Task: estimate the PBEsol+DMFT result for orthorhombic IrCo in Pnma.
Answer: largest screened d-shell local moment in the paramagnetic phase 0.491 Bohr magnetons, largest instantaneous d-shell moment m_inst 1.571 Bohr magnetons and quasiparticle mass enhancement factor m*/mb 1.540

Q: What does HSE06@PBE give for a neutral Zr interstitial in Hf3ZrO8 in Pmm2 (24-atom cell)?
A: The theoretical largest gap near EF is 3.517 eV and the theoretical gap between the highest occupied and lowest unoccupied levels is 1.641 eV.

Task: estimate the DFT-r2SCAN result for a neutral phosphorus-site vacancy (next to 3 Al and 1 In) in monoclinic In₂AlP₃ in P2₁ (24 atoms per supercell) (remark: doubtful).
Answer: total spin magnetic moment of the cell 0.440 Bohr magnetons and maximum spin magnetic moment on a single atom 0.045 Bohr magnetons

Task: estimate the r2SCAN+rVV10 result for tetragonal SnSe in I4/m.
Answer: theoretical band gap 1.32 eV
When SnSe (layered orthorhombic, Pnma) is measured, the band gap is 0.86 eV (298 K).

Task: estimate the DFT-PBEsol result for S substituting for N in CrMo2CN2 in P-6m2 (1 in 8).
Answer: mean density of states in a window of roughly ±0.4 eV centred on EF 0.547 states/eV per atom, spin polarization near the Fermi level 7.04 %, total spin magnetic moment of the cell 0.197 Bohr magnetons and maximum spin magnetic moment on a single atom 1.591 Bohr magnetons

Task: estimate the HSE12s result for the rhombohedral NaLi₄NBr₂ (112̄0) surface in R3̄m (5.7-Å-thick slab).
Answer: theoretical lowest direct band-gap energy E_dir 2.403 eV

Task: estimate the TM result for rhombohedral BaPb₂Nb₂O₈ in R3m (remark: doubtful: the cell and its end members may not have kept one structure).
Answer: mixing enthalpy with respect to R3̄m Ba₃Nb₂O₈ and R3̄m Pb₃Nb₂O₈ 6.949 meV per atom

Q: What does DFT-r2SCAN give for a neutral aluminum-on-silver antisite (site 3 of 3) in tetragonal ordered SrAg₂In₁.₅Al₀.₅ in P4̄m2 (30-atom cell, μi = μi(pure element))?
A: The formation energy E_f is -0.02 eV.

Q: What does DFT-PBEsol give for potassium-site rubidium (12-fold site) in tetragonal K₃CrO₈ in I4̄2m (on 1 of 6 sublattice sites)?
A: The substitution energy E_sub is 0.10 eV.

Task: estimate the HSE12 result for the orthorhombic CaPb₂Te₃ (010) surface in Immm (6.4-Å-thick slab).
Answer: theoretical lowest direct band-gap energy E_dir 2.134 eV

Q: What does N12 give for indium-site tin (site 2 of 2) in rhombohedral BaIrIn₂ in R3m (on 1 of 16 sublattice sites) (remark: doubtful: it includes the strain energy of another functional's geometry)?
A: The substitution energy E_sub is -0.58 eV.

Task: estimate the DFT-r2SCAN result for strontium-site lanthanum (15-fold site) in triclinic Sr₃PtSn₃ in P1̄ (on 1 of 12 sublattice sites).
Answer: substitution energy E_sub -0.52 eV

Task: estimate the rVV10 result for monoclinic ZrPtSSe₃ in Pm (remark: without LO-TO splitting).
Answer: ω_max(Γ) 365 cm^-1

Q: What does r2SCAN+rVV10 give for the triclinic ZnVO₃ (001) surface in P1̄ (5.0-Å-thick slab)?
A: The magnetic moment is 0.20 Bohr magnetons per atom.

Q: What does HISS give for gallium-site zinc in a sheet of HgGaTeI (on 1 of 9 sublattice sites) (remark: doubtful)?
A: The EA is 5.26 eV.

Task: estimate the r2SCAN+rVV10 result for the tetragonal Ti₂TaFe (110) surface in P4/mmm (10.5-Å-thick slab).
Answer: surface energy σ 2.62 J/m2